Relaxed structures from a DFT study of atomic H adsorbed on Al-terminated Al3Ti(110) precovered with 17.1 Al per nm²

They can include metastable forms and reference structures, such as a clean host or a free molecule. Learned potentials proposed many of the starting structures, and made any amorphous part.

A slab (Al90HTi18), relaxed in rev-vdW-DF2 with the first 48 atoms held:
109
Lattice="10.842 0 0 -2.7105 12.9145 0 0 0 25" pbc="T T F"
Al 1.355 2.152 6
Al 4.066 2.152 6
Al 6.776 2.152 6
Al 9.487 2.152 6
Al -1.355 6.457 6
Al 1.355 6.457 6
Al 4.066 6.457 6
Al 6.776 6.457 6
Al -1.355 10.762 6
Al 1.355 10.762 6
Al 4.066 10.762 6
Al 6.776 10.762 6
Al 0 0 7.355
Ti 2.711 0 7.355
Al 5.421 0 7.355
Ti 8.132 0 7.355
Ti 0 4.305 7.355
Al 2.71 4.305 7.355
Ti 5.421 4.305 7.355
Al 8.132 4.305 7.355
Al 0 8.61 7.355
Ti 2.711 8.61 7.355
Al 5.421 8.61 7.355
Ti 8.131 8.61 7.355
Al 1.355 2.152 8.71
Al 4.066 2.152 8.71
Al 6.776 2.152 8.71
Al 9.487 2.152 8.71
Al -1.355 6.457 8.71
Al 1.355 6.457 8.71
Al 4.066 6.457 8.71
Al 6.776 6.457 8.71
Al -1.355 10.762 8.71
Al 1.355 10.762 8.71
Al 4.066 10.762 8.71
Al 6.776 10.762 8.71
Ti 0 0 10.066
Al 2.711 0 10.066
Ti 5.421 0 10.066
Al 8.132 0 10.066
Al 0 4.305 10.066
Ti 2.71 4.305 10.066
Al 5.421 4.305 10.066
Ti 8.132 4.305 10.066
Ti 0 8.61 10.066
Al 2.711 8.61 10.066
Ti 5.421 8.61 10.066
Al 8.131 8.61 10.066
Al 1.355 2.149 11.394
Al 4.067 2.15 11.394
Al 6.776 2.153 11.416
Al 9.489 2.153 11.417
Al -1.354 6.457 11.409
Al 1.354 6.46 11.41
Al 4.067 6.459 11.408
Al 6.778 6.457 11.411
Al -1.355 10.764 11.41
Al 1.358 10.764 11.409
Al 4.067 10.764 11.408
Al 6.777 10.763 11.408
Ti 2.712 0.013 12.723
Ti 8.134 0.001 12.72
Ti 0.007 4.307 12.723
Ti 5.418 4.306 12.724
Ti 2.712 8.614 12.71
Ti 8.134 8.609 12.712
Al 2.714 4.306 12.819
Al 8.134 4.304 12.872
Al -0.001 8.621 12.853
Al 5.425 8.617 12.854
Al 2.716 12.906 12.857
Al 8.13 12.905 12.857
Al 1.363 2.149 14.089
Al 6.771 2.147 14.149
Al 9.496 2.147 14.148
Al 4.062 2.151 14.088
Al -1.357 6.466 14.129
Al 1.349 6.486 14.126
Al 4.071 6.482 14.125
Al 6.78 6.465 14.132
Al -1.353 10.764 14.131
Al 1.354 10.767 14.132
Al 4.067 10.756 14.127
Al 6.778 10.753 14.129
Al 2.709 0.039 15.514
Al -0.027 4.337 15.528
Al 5.426 4.334 15.53
Al 2.709 8.619 15.511
Al 8.134 8.605 15.515
Al 5.42 12.885 15.517
Al 2.697 4.397 15.587
Al -0.001 8.614 15.727
Al 5.423 8.602 15.728
Al 2.717 12.868 15.737
Al 8.122 12.866 15.734
Al 8.121 4.316 15.759
Al 1.271 2.172 16.865
Al 4.145 2.169 16.86
Al 6.796 2.125 16.974
Al 9.464 2.131 16.968
Al -1.359 6.472 16.975
Al 1.352 6.478 16.961
Al 4.059 6.474 16.967
Al 6.774 6.469 16.973
Al -1.353 10.747 16.963
Al 1.353 10.748 16.97
Al 4.067 10.737 16.973
Al 6.775 10.735 16.976
H 2.711 2.426 17.909

A slab (Al90HTi18), relaxed in rev-vdW-DF2 with the first 48 atoms held:
109
Lattice="10.842 0 0 -2.7105 12.9145 0 0 0 25" pbc="T T F"
Al 1.355 2.152 6
Al 4.066 2.152 6
Al 6.776 2.152 6
Al 9.487 2.152 6
Al -1.355 6.457 6
Al 1.355 6.457 6
Al 4.066 6.457 6
Al 6.776 6.457 6
Al -1.355 10.762 6
Al 1.355 10.762 6
Al 4.066 10.762 6
Al 6.776 10.762 6
Al 0 0 7.355
Ti 2.711 0 7.355
Al 5.421 0 7.355
Ti 8.132 0 7.355
Ti 0 4.305 7.355
Al 2.71 4.305 7.355
Ti 5.421 4.305 7.355
Al 8.132 4.305 7.355
Al 0 8.61 7.355
Ti 2.711 8.61 7.355
Al 5.421 8.61 7.355
Ti 8.131 8.61 7.355
Al 1.355 2.152 8.71
Al 4.066 2.152 8.71
Al 6.776 2.152 8.71
Al 9.487 2.152 8.71
Al -1.355 6.457 8.71
Al 1.355 6.457 8.71
Al 4.066 6.457 8.71
Al 6.776 6.457 8.71
Al -1.355 10.762 8.71
Al 1.355 10.762 8.71
Al 4.066 10.762 8.71
Al 6.776 10.762 8.71
Ti 0 0 10.066
Al 2.711 0 10.066
Ti 5.421 0 10.066
Al 8.132 0 10.066
Al 0 4.305 10.066
Ti 2.71 4.305 10.066
Al 5.421 4.305 10.066
Ti 8.132 4.305 10.066
Ti 0 8.61 10.066
Al 2.711 8.61 10.066
Ti 5.421 8.61 10.066
Al 8.131 8.61 10.066
Al 1.354 2.15 11.407
Al 4.064 2.151 11.416
Al 6.773 2.152 11.412
Al 9.483 2.15 11.408
Al -1.355 6.457 11.399
Al 1.355 6.458 11.407
Al 4.066 6.457 11.412
Al 6.776 6.457 11.405
Al -1.352 10.764 11.408
Al 1.359 10.762 11.412
Al 4.068 10.763 11.416
Al 6.778 10.764 11.407
Ti 2.713 0.002 12.715
Ti 8.129 -0.001 12.715
Ti -0.01 4.301 12.703
Ti 2.72 8.601 12.749
Ti 8.142 8.614 12.703
Ti 5.412 4.314 12.751
Al 8.124 4.301 12.831
Al 0.008 8.614 12.833
Al 0.001 0.001 12.857
Al 5.421 0.001 12.861
Al 2.698 4.291 12.863
Al 5.434 8.624 12.861
Al 9.483 2.14 14.127
Al 1.351 2.154 14.133
Al 4.063 2.16 14.148
Al 6.771 2.153 14.137
Al -1.354 6.457 14.11
Al 1.348 6.451 14.097
Al 4.066 6.457 14.116
Al 6.785 6.465 14.092
Al -1.35 10.776 14.127
Al 1.361 10.763 14.137
Al 4.069 10.758 14.147
Al 6.782 10.762 14.134
Al 2.709 0.011 15.521
Al 0.018 4.303 15.502
Al 8.117 8.615 15.501
Al 5.422 12.907 15.521
Al 5.43 4.335 15.611
Al 2.702 8.587 15.605
Al 0 0.001 15.735
Al 5.421 0.003 15.738
Al 8.156 4.267 15.66
Al -0.022 8.648 15.663
Al 5.413 8.581 15.745
Al 2.721 4.342 15.752
Al 6.839 6.419 16.864
Al -1.353 6.457 16.944
Al 1.297 6.498 16.871
Al 6.786 2.142 16.973
Al 1.359 2.169 16.967
Al 4.066 2.159 16.969
Al 9.493 2.151 16.961
Al 6.776 10.749 16.967
Al -1.359 10.768 16.96
Al 1.349 10.776 16.973
Al 4.068 10.762 16.969
Al 4.064 6.465 17.133
H 4.097 6.482 18.745
